First-principles data

We ran DFT-LDA on palladium (remark: doubtful) and found that its electronic DOS in a window of about ±0.4 eV centered on the Fermi energy is 1.580 states/eV per atom.
We ran GGA-PBE on H substituting for C (site 1 of 3) in SiC7 in P-42m (under +0.8% of biaxial strain in the (001) plane, 1 in 28) and found that its lattice parameter a is 3.842 Å, its unit cell dimension c is 3.760 Å, its average distance from the dopant site to its 4 nearest neighbors is 1.757 Å and its ΔV$_{atom}$/V$_{atom}$ is -1.051 %.
We ran PET-OMat-S (machine-learned potential) on lead substituting for thallium in NaTlIn$_2$C$_2$ in P-6m2 (site fraction 1/4) and found that its energy of substitution is 0.2 eV.
We ran SCAN on silicon substituting for phosphorus in gallium(III) phosphide in R-3m (+0.75% (0001) epitaxial strain, dopant fraction 1/14) (remark: doubtful: it includes the strain energy of another functional's geometry) and found that its energy of substitution is 1.4 eV.
When a (0001) film of SiO2 (about 9 Å thick, with Se for the outermost O) is calculated with PBE0@PBE, the calculated E$_g$ is 4.3 eV.
When phosphorus substituting for silicon (site 2 of 3) in ordered Ge$_{0.7}$Si$_{0.3}$ in Cm (site fraction 1/9) is calculated with GGA-PBE, the calculated ε(lowest unoccupied) − ε(highest occupied) is 0.000 eV.
We ran GGA-PBEsol on SnGeTe2 in P4/mmm and found that its enthalpy of formation is -0.2 eV/atom.
When indium substituting for zinc in ScZnAlO$_4$ in R3m (biaxially strained by -3% in the ordered crystal's own (0001) plane, 1 out of 4) is calculated with GGA-PBE (remark: doubtful: it includes the strain energy of another functional's geometry), the energy of substitution is 2.0 eV.